* nitrogen interstitial (N_i) in the vicinity of the Si(001)–SiO2 interface (structural model 2), d = 1.3 Å into Si from interface 1, 3-fold Si coordination for q = +1, 3-fold for q = -1: HISS (remark: one site in one model; a metastable level in HSE06; includes a wider rearrangement of the stack; the defect moves or rebonds away from this site; the same calculation in HSE06 missed its lab check) transition level above valence band of Si (+1/0) 1.01 eV, transition level above valence band of Si (0/-1) 1.09 eV